| formula | space group | case | method | remark | result |
|---|---|---|---|---|---|
| β-gallium oxide | C2/m | O-site Te, charge +1, spin 1/2, on the O site with 3 Ga at a mean 1.91 Å, about Cs symmetry, nucleus: Ga with 4 O at 1.82 to 1.89 Å, 3.12 Å from the atom with the most spin, mean of 2 alike | PBEsol on HSE06 geometries | this charge is never the stable one | ⁶⁹Ga nuclear quadrupole coupling eQV_zz/h 18.2 MHz; site spin magnetisation (Voronoi-cell integration) 0.010 electrons |
| wurtzite gallium nitride | - | complex of Ga-site Sc and a vacancy on the Ga sublattice, charge -1, spin 1, about Cs symmetry, nucleus: Ga with 4 N at 1.88 to 1.97 Å, 3.85 Å from the atom with the most spin | DFT-HSE06 | - | ⁶⁹Ga nuclear quadrupole coupling eQV_zz/h -24.6 MHz; asymmetry parameter of the electric-field-gradient (EFG) tensor 0.04; site spin magnetisation (Voronoi-cell integration) -0.002 electrons; site-projected net spin of s character (PAW sphere) -0.001 electrons; p-orbital spin population in the atom's PAW sphere -0.001 electrons |
| monoclinic IGZO | P2/m | complex of Zn-site Li and In-site W, Ga and Zn ordered in rows, charge +1, spin 1/2, on the In site with 6 O at a mean 2.19 Å, about C1 symmetry, nucleus: Ga with 5 O at 1.84 to 2.11 Å, 3.6 Å from the atom with the most spin | DD-PBE0 on HSE06 geometries | sensitive to the k-mesh | ⁶⁹Ga nuclear quadrupole coupling eQV_zz/h 25.1 MHz; site spin magnetisation (Voronoi-cell integration) 0.003 electrons |
| sapphire (alumina) | - | complex of Al-site Ga and Al-site Zn, charge +1, spin 1, about C1 symmetry, nucleus: Ga with 6 O at 1.88 to 2.08 Å, part of the defect, 4.92 Å from the atom with the most spin | PBEsol on HSE06 geometries | HSE06, which gave the structure, may spread the hole too far | ⁶⁹Ga nuclear quadrupole coupling eQV_zz/h 12.8 MHz; site spin magnetisation (Voronoi-cell integration) 0.000 electrons |